DFT results

When the (10-11) surface of SrO (space group P63/mmc) (9.0 Å film) is calculated with r2SCAN, the electron affinity χ is 2.45 eV. Experimentally, SrO (Fm-3m) has an electron affinity of 1 eV.